Calculated properties

TaNb3C2N2 in R-3m, -1.6% biaxial strain in the (0001) plane / PBE / ε⊥ (normal to the (0001) plane): 1.483 %
cinnabar-type HgSe, -0.5% (0001) biaxial strain / PBE+D3(BJ) / ε⊥ (normal to the (0001) plane): 0.425 %
Sc2GaAlN4 in P3m1, -3% biaxial strain in the (0001) plane / PBEsol / ε⊥ (normal to the (0001) plane): 2.946 %
TiMn2 in #194, +1.2% (0001) biaxial strain / PBE / ε⊥ (normal to the (0001) plane): -1.127 %
In4Te2SeS in #156, -2% (0001) biaxial strain / PBE+D3(BJ) / ε⊥ (normal to the (0001) plane): 1.413 %
W4Se7Te in #156, -1.5% (0001) biaxial strain / PBE+D3(BJ) / ε⊥ (normal to the (0001) plane): 0.600 %
2H-WSe2 in #194, -2.4% (0001) biaxial strain / PBE+D3(BJ) / ε⊥ (normal to the (0001) plane): 0.949 %
In6As5N in P31m, -2.4% biaxial strain in the (0001) plane / r²SCAN / ε⊥ (normal to the (0001) plane): 1.401 %
Si2CGe in #156, -1% (0001) biaxial strain / PBEsol / ε⊥ (normal to the (0001) plane): 0.843 %
trigonal PtBi2 in #157, -3% (0001) biaxial strain / r²SCAN / ε⊥ (normal to the (0001) plane): 4.193 %
ZrWC2 in P-6m2, +1% biaxial strain in the (0001) plane / PBEsol / ε⊥ (normal to the (0001) plane): -0.354 %
WSeTe in #186, -1.5% (0001) biaxial strain / PBE+D3(BJ) / ε⊥ (normal to the (0001) plane): 0.625 %
Li5Sb in R32, +0.8% biaxial strain in the (0001) plane / PBE / ε⊥ (normal to the (0001) plane): -0.237 %
NbWSe3Te in #156, -2% (0001) biaxial strain / rev-vdW-DF2 / ε⊥ (normal to the (0001) plane): 0.958 %
RuCoNiSi6 in #156, +3% (0001) biaxial strain / PBEsol / ε⊥ (normal to the (0001) plane): -2.331 %
WMoS3Se in #156, -1.5% (0001) biaxial strain / PBE+D3(BJ) / ε⊥ (normal to the (0001) plane): 0.528 %